Simulation summary

Q: What does DFT-HSE06 give for RbGdTe4(100) (P4/nbm, No. 125) (film thickness 10.1 Å)?
A: The ionisation energy is 4.97 eV.

Task: estimate the DFT (LDA) result for AgGaSTe(010) (Cc, No. 9) (film thickness 4.2 Å).
Answer: ionisation energy 5.81 eV

Q: What does DFT-HSE06 give for ordered Sn0.25Ge0.75(010) (Imm2, No. 44) (H-passivated thin film, t = 13.7 Å)?
A: The ionisation energy is 4.45 eV.

Task: estimate the DFT-r2SCAN result for a 2D sheet of ordered GeS0.25Se0.75.
Answer: ionisation energy 4.38 eV

Q: What does rev-vdW-DF2 give for a sheet of Ge4Se3Te (P21/m) (1 layer)?
A: The ionisation energy is 4.66 eV.

Q: What does DFT-PBEsol give for stannite-type Cu2HgSiTe4(100) (film thickness 6.1 Å)?
A: The ionisation energy is 4.90 eV.

Q: What does TASK give for AcHO2(100) (P2_1/m, No. 11) (film thickness 4.3 Å)?
A: The ionisation energy is 4.44 eV.

Task: estimate the DFT-PBEsol result for ordered Mg0.4Cd0.2Zn0.4Se(11-20) (R3m, No. 160) (film thickness 4.1 Å).
Answer: ionisation energy 5.77 eV

Q: What does DFT-HSE06 give for Ga3PAs2(010) (Cc, No. 9) (film thickness 17.8 Å)?
A: The ionisation energy is 5.43 eV.

Task: estimate the DFT-r2SCAN result for ordered Cs0.5Li0.5CuBr2(001) (I222, No. 23) (film thickness 13.5 Å).
Answer: ionisation energy 5.43 eV

Task: estimate the DFT-PBEsol result for Bi2O3(010) (Pbcn, No. 60) (film thickness 7.8 Å).
Answer: ionisation energy 4.86 eV

Q: What does DFT-r2SCAN give for the (11-20) surface of RbScGeCl6 (P312) (13.3 Å film)?
A: The ionisation energy is 6.73 eV.

Q: What does HISS give for KNaSmNbO5(100) (P4/nmm, No. 129) (film thickness 5.6 Å)?
A: The ionisation energy is 6.60 eV.

Q: What does HSEsol give for Ba2CdSb2(100) (Cmc2_1, No. 36) (film thickness 4.9 Å)?
A: The ionisation energy is 3.02 eV.

Task: estimate the r2SCAN+D3(BJ) result for a 2D sheet of H3OBr (R3m, No. 160) (2-layer stack) (remark: doubtful).
Answer: ionisation energy 7.94 eV

Task: estimate the HSEsol result for LiMnF4(010) (P2_1/c, No. 14) (film thickness 7.0 Å).
Answer: ionisation energy 9.30 eV

Q: What does DFT-r2SCAN give for Na2Li2CaBi2(11-20) (R-3m, No. 166) (film thickness 4.9 Å)?
A: The ionisation energy is 3.28 eV.

Task: estimate the DFT-r2SCAN result for MgPb2SnSe4(010) (C2/m, No. 12) (film thickness 8.3 Å).
Answer: ionisation energy 4.79 eV

Task: estimate the MS0 result for the (001) surface of Y2C (Fd-3m) (5.1 Å film).
Answer: ionisation energy 2.80 eV

Q: What does HISS give for UBi2O6(11-20) (P-3m1, No. 164) (film thickness 7.8 Å)?
A: The ionisation energy is 6.34 eV.

Task: estimate the DFT-PBEsol result for Cd6SSe5(10-10) (P31m, No. 157) (film thickness 6.4 Å).
Answer: ionisation energy 5.89 eV

Task: estimate the DFT-r2SCAN result for Rb2PdF3Br(110) (Amm2, No. 38) (film thickness 9.0 Å) (remark: doubtful: the cells may differ in a second way, such as a distortion that only some of them made, so their differences needn't come from the stated change).
Answer: ionisation energy 4.92 eV

Task: estimate the DFT-HSE06 result for MgSnF6(11-20) (R-3, No. 148) (film thickness 13.3 Å).
Answer: ionisation energy 11.16 eV

Q: What does DFT-r2SCAN give for the (100) surface of Ga3N2P (C2) (10.1 Å film)?
A: The ionisation energy is 5.84 eV.

Q: What does MS0 give for the (11-20) surface of KTlAu2Te2 (P-3m1) (7.0 Å film)?
A: The ionisation energy is 4.57 eV.

Q: What does DFT-r2SCAN give for a 2D sheet of CoC4N2H4Cl2 (Cmmm, No. 65) (2-layer stack)?
A: The ionisation energy is 5.25 eV.

Q: What does HSEsol+SOC give for ordered Ge0.25Si0.75(110) (I-42d, No. 122) (H-passivated thin film, t = 7.8 Å)?
A: The ionisation energy is 5.03 eV.

Q: What does HSE12s give for ordered CsCuS0.5Se0.5(010) (Amm2, No. 38) (film thickness 8.0 Å)?
A: The ionisation energy is 3.60 eV.

Q: What does DFT-HSE06 give for BaZnOS(11-20) (P3m1, No. 156) (film thickness 6.0 Å)?
A: The ionisation energy is 5.11 eV.

Task: estimate the DFT-r2SCAN result for MgInBr3(001) (Pnma, No. 62) (film thickness 22.7 Å).
Answer: ionisation energy 5.89 eV

Q: What does HISS give for the (11-20) surface of TlNiGaF6 (P312) (10.4 Å film)?
A: The ionisation energy is 8.93 eV.

Q: What does GAM give for the (110) surface of Pb5STe4 (C2/m) (8.5 Å film)?
A: The ionisation energy is 4.50 eV.